compound  symmetry  case  method  remark  result
CHfTi2  Cmmm  -  MACE-MPA-0 (machine-learned potential)  -  volume 15.5 Å³/atom
Cl3FRb2V  Immm  uniaxial strain ε = +0.8% along [001]  r2SCAN+D3(BJ)  not the ground state  largest spin moment on one atom 2.396 μB; energy relative to the unstrained cell 0.277 meV/atom; uniaxial stress, positive in tension 0.443 GPa
Ti2Co  I4/mmm  -  HISS  -  density of states within about 0.2 eV of the Fermi level 0.487 states/eV per atom; spin polarisation near the Fermi level 24.89 %; largest spin moment on one atom 1.704 μB
Ti3N4  C2/m  -  LDA  -  shear modulus (Hill average) 149.1 GPa; Young's modulus (Hill average) 370.5 GPa; Poisson's ratio (Hill average) 0.242; longitudinal speed of sound in a polycrystal 9.733 km/s; transverse speed of sound in a polycrystal 5.676 km/s
H3ISi  Pmn21  -  HSE06+D3  -  calculated smallest direct gap 4.806 eV
SrAuSi2P3  P21/m  -  optB88-vdW  -  electron effective mass 0.59 m_e
SrLaFe  Cmcm  -  PBEsol  -  density of states within about 0.2 eV of the Fermi level 1.181 states/eV per atom; spin polarisation near the Fermi level -24.88 %; shear modulus (Hill average) 11.28 GPa; Young's modulus (Hill average) 28.72 GPa; largest spin moment on one atom 1.125 μB; Poisson's ratio (Hill average) 0.273
Bi2La2PSbY2  P2/m  -2.4% biaxial strain parallel to (100)  MS-PBEl  -  density of states within about 0.2 eV of the Fermi level 0.156 states/eV per atom
titanium monoxide (TiO)  P-6m2  -  AM05  -  density of states within about 0.2 eV of the Fermi level 0.035 states/eV per atom
Mg2Pb3S3Se2  R-3m  -  HISS  -  calculated smallest direct gap 1.623 eV
Co3S4V  P-43m  -  LDA  -  lowest optical phonon at the zone centre (negative if imaginary) 123.9 cm⁻¹
Cu2MnPt  I4/mmm  -  SevenNet-0 (machine-learned potential)  -  formation energy -0.14 eV/atom